RPBE//r2SCAN+rVV10 gives the reaction O-Al(acac)2* + H2O + H2O → O-Al(OH)(acac)* + Hacac + H2O (co-reactant's ligand exchange; following O-H* + Al(acac)3 → O-Al(acac)2* + Hacac; the grafted Al is bonded to one O of the surface) on α-cristobalite SiO$_{2}$(101) surface with 4.9 single silanol groups/nm² (cell area 1.63 nm²) (remark: not checked against measurements) an E$_{co}$-ads (both molecules, before reaction), negative if bound of 0.01 eV, a reaction energy with reactants and products at infinite separation of 0.24 eV, an energy of reaction ΔE$_{r}$ at the most favourable site studied (reactants and products both separated) of -0.10 eV, a reaction energy ΔE from non-interacting reactants to adsorbed products, desorption not included of 0.89 eV and an E$_{des}$ (both gaseous products) of -0.64 eV.